DFT results

Formula, System, Method, Remark, BE(C 1s) − BE(C 1s of C bound to 3 H and one N in gas-phase HfCp(NMe2)3) [eV]
amorphous SiO₂ surface at a coverage of 4.1 OH per nm², "C atom (in C11H24HfN3; bonded to 3 H and N; one of 6 alike) of reacted HfCp(NMe2)3 (turned into C11H24HfN3 (with H from the slab, on O)), coverage 0.69 × 10¹⁴ cm⁻²", HSE06 ΔSCF on r2SCAN+rVV10 geometries, "not checked against measurements; one small patch, and a learned potential made the glass; the surface is metastable, as it has a lower form; other products may be lower", -0.33